DFT results

Compound & System & Functional & Remark & Result \\
\hline
bare AlN(10-10) & surface N atom (bonded to 3 Al, and to C of the adsorbate; 0.1 Å above the adsorbate-free surface's top heavy atom) beside intact adsorbed CF2, coverage 1.08 per nm² & PBEsol ΔSCF on r2SCAN+rVV10 geometries & its lab check passed, but had no case like this; at best metastable, as a reacted form is lower & N 1s BE (vs. E_vac of the adsorbate-free surface, one-point calibration to experiment) 402.80 eV; N 1s BE shift from the substrate signal 1.45 eV \\
α-cristobalite SiO2(101) with 2.4 OSiMe3 and 2.4 OH per nm² & N atom (in a molecule with no bond to the surface; bonded to 2 C; accepting an H bond from O) of intact adsorbed imidazole, coverage 0.61 per nm² & PBEsol ΔSCF on r2SCAN+rVV10 geometries & its lab check passed, but had no case like this; one of several forms of this termination & N 1s BE (vs. E_vac of the adsorbate-free surface, one-point calibration to experiment) 404.00 eV \\
(-111)-oriented monoclinic HfO2 after surface hydroxylation (2.3 × 10¹⁴ terminal and 2.3 × 10¹⁴ bridging OH groups/cm²) & N atom (bonded to C and W; one of 2 alike) of intact adsorbed W(NtBu)2(NMe2)2, surface concentration Γ = 0.57 nm⁻² & PBEsol ΔSCF on r2SCAN+rVV10 geometries & its lab check passed, but had no case like this; at best metastable, as a reacted form is lower & N 1s BE (vs. E_vac of the adsorbate-free surface, one-point calibration to experiment) 402.47 eV \\
β-Si3N4(0001) surface with 6.0 NH2 and 6.0 NH groups per nm² & surface N atom (bonded to 2 Si, and to Ni of the adsorbate; 1.5 Å below the adsorbate-free surface's top heavy atom) beside the adsorbed product of the step N-H* + NiCp2 → N-Ni(C5H5)* + CpH, surface concentration Γ = 0.67 nm⁻² & PBEsol ΔSCF on r2SCAN+rVV10 geometries & its lab check passed, but had no case like this; the product may have lower forms & N 1s BE (vs. E_vac of the adsorbate-free surface, one-point calibration to experiment) 399.71 eV; N 1s BE shift from the substrate signal -0.84 eV \\